Calculated properties

At the DFT (LDA) level, cobalt aluminum silicide (Co₂AlSi₂) (space group P-3m1) (biaxially strained by +2% in the (0001) plane) shows a cell volume per atom of 12 Å3/atom. At the DFT-HSE06 level, sodium aluminate (NaAlO₂) (space group I-42d) shows a min. optical phonon freq. at Γ (imag. as negative) of 143.3 1/cm. According to DFT-r2SCAN, lanthanum yttrium oxide (La₃YO) (space group Pm-3m) (at a pressure of 2 GPa) (remark: without LO-TO splitting) has a highest Γ-point phonon frequency of 288 1/cm. According to HSE06+BSE, hafnium thorium chloride (HfThCl₈) (space group I-4m2) ((110) in-plane biaxial strain of +1.5%, no out-of-plane cell relaxation) (remark: doubtful) has a lowest direct exciton binding energy of 0.863 eV and a 589 nm refractive index with excitonic contributions included of 2.156. At the mBJ level, GaMoO₄F (space group P4/nmm) shows a theoretical band gap of 4.1 eV. At the DFT-r2SCAN level, CaPdAu6 (space group I4/mmm) shows a density of states N(E) averaged over approximately EF ± 0.2 eV of 0.246 states/eV per atom. At the DFT-HSE06 level, Mn3Ni (space group Pm-3m) (remark: doubtful) shows a Fermi-surface average of vF of 4.010 10⁵ m/s. According to EV93, CaClI (space group C2/m) has a one-third of the trace of the high-frequency dielectric tensor of 3.000 and a directionally averaged long-wavelength refractive index of 1.732. According to DFT-r2SCAN, AgSbSe₂S (space group Cmc2₁) has a formation energy per atom of -0.1 eV/atom. At the DFT-HSE06 level, Ca2BN2Br (space group R-3m) shows a theoretical smallest valence-to-conduction band gap at the same k-point of 4.371 eV. At the DFT-r2SCAN level, W₃NbSi₂C₆ (space group P3m1) shows a cell volume per atom of 12 Å3/atom. According to DFT-r2SCAN, Al₆P₅As (space group P-4m2) (+1.6% [001] uniaxial strain, lateral dimensions fixed) has a strain energy of 2.208 meV per atom and a uniaxial stress (tension positive) of 2.123 GPa. At the EAM (force field) level, intermetallic NiCuAl₂ (space group R3m) (remark: doubtful: it relaxed to a cell whose proportions differ from the given one's by over 8%) shows an elastic stiffness coefficient c44 of 23.30 GPa, a Poisson's ratio (Voigt–Reuss–Hill average) of 0.348, an isotropic aggregate VP of 4.628 km s⁻¹, a polycrystalline shear wave velocity of 2.233 km s⁻¹ and a ΘD (elastic) of 309.7 K. At the DFT-HSE06 level, magnesium zinc indium selenide (MgZn₂In₂Se₆) (space group P1) (biaxially strained by -2% in the (100) plane) shows a cell volume per atom of 26 Å3/atom. According to DFT-r2SCAN, hafnium tin oxide (HfSn₂O₆) (space group P-31m) (+1.2% axial strain in the [0001] direction) has a min. optical phonon freq. at Γ (imag. as negative) of 106.0 1/cm, a one-third of the trace of the high-frequency dielectric tensor of 4.205, a directionally averaged long-wavelength refractive index of 2.051 and an optical birefringence (extraordinary minus ordinary) of -0.056. According to DFT-HSE06, Sn₂AsS (space group R-3m) (remark: doubtful) has a Fermi-surface average of vF of 7.282 10⁵ m/s. According to r2SCAN+rVV10, cesium strontium manganese bromide (Cs₂SrMnBr₆) (space group P-3m1) has a highest spin moment of any atom of 4.607 Bohr magnetons. According to DFT-r2SCAN, ordered MgSn₀.₅Si₀.₅P₂ (space group I-4) has a cell volume per atom of 23 Å3/atom. According to PET-MAD-S 1.6 (machine-learned potential), intermetallic ZnPtSn (space group F-43m) has an isotropic aggregate VP of 3.311 km s⁻¹, a polycrystalline shear wave velocity of 1.084 km s⁻¹ and a ΘD (elastic) of 136.3 K. According to r2SCAN-L, lead tin sulfide (Pb₃SnS₄) (space group Amm2) (biaxially strained by +0.8% in the (001) plane) has a theoretical band gap of 1.2 eV. According to DFT (LDA), ordered Sn₀.₄Ge₀.₆Se₀.₄Te₀.₄S₀.₂ (space group Cm) has a cell volume per atom of 25 Å3/atom. At the DFT-r2SCAN level, gallium aluminum nitride (Ga₂AlN₃) (space group Imm2) shows a longest Al–neighbour distance in the first coordination sphere of 1.895 angstrom. At the DFT-PBEsol level, YAlPAs (space group Cc) shows a Hill-averaged shear modulus GH of 37.69 GPa, a VRH-averaged elastic modulus E of 94.78 GPa, a Poisson's ratio (Voigt–Reuss–Hill average) of 0.257, an isotropic aggregate VP of 5.186 km s⁻¹, a polycrystalline shear wave velocity of 2.964 km s⁻¹ and a ΘD (elastic) of 352.8 K. According to HSE06+D3, AgNCO (space group Cmcm) (biaxially strained by +1% in the (100) plane) (remark: doubtful: it relaxed to a cell whose proportions differ from the given one's by over 8%) has a min. optical phonon freq. at Γ (imag. as negative) of 14.61 1/cm.